First-principles data

[GGA-PBEsol] Hf4CN3 in I4/mmm: atomic volume = 11.6 Å3/atom
[PBEsol+D3] KMgPCl6 in #149 (remark: doubtful): orientationally averaged effective hole mass (harmonic average) = 5.869 m0
[HSE06 hybrid DFT] BaPb2SnTe4 in #123: theoretical smallest valence-to-conduction band gap at the same k-point = 1.213 eV, orientationally averaged effective hole mass (harmonic average) = 0.223 m0
[GGA-PBEsol] RbKCa2Sb2 in P4mm: compression modulus = 20 GPa
[GAM] V2W3 in #166: density of states N(E) averaged over approximately EF ± 0.2 eV = 0.722 states/eV per atom
[r2SCAN meta-GGA] Cu2ZnZrSe4 in #121: atomic volume = 23.1 Å3/atom
[r2SCAN+D3(BJ)] BiSAt in #11, +3% [100] uniaxial strain: atomic volume = 37.0 Å3/atom
[GGA-PBEsol] CrRh4 in #87, uniaxial ε_[100] = +1%, ε⊥ = 0 (remark: without LO-TO splitting): highest-frequency Γ mode without LO–TO splitting = 228 cm⁻¹